Simulation summary

VFe4AlSi2 in R-3m by WC (remark: doubtful: the gap is so narrow that the bands may be inverted) -> mh* (harmonic average over directions) 0.346 m_0
As2Cd2GeP2Sn in C2, No. 5 by HSE06 -> mh* (harmonic average over directions) 0.144 m_0, energy relative to the composition-weighted average of CdSnPAs and CdGePAs in their I212121 forms 3.408 meV atom⁻¹
spinel ZnGa2O4 in Fd-3m by HSE06 -> mh* (harmonic average over directions) 1.489 m_0
Ba3O8Sr3Zr in C2/m, No. 12 by rSCAN -> mh* (harmonic average over directions) 0.911 m_0